DFT results

MgGa2SnAs4 (space group I-4), wavelength: 670, thickness: 2500, diameter: 30, bias: 5, gap: HSE06, bands: semilocal
functional: HSE06, with r2SCAN's spin-orbit correction
calculated absorber energy bandgap (E_g) in the photodiode: 0.88 eV